First-principles data

We ran LDA on the (11-20) surface of LiMoC2 [R-3m] (7.7 Å film) (remark: doubtful: it includes the strain energy of another functional's geometry) and found that its surface energy is 0.87 J/m2.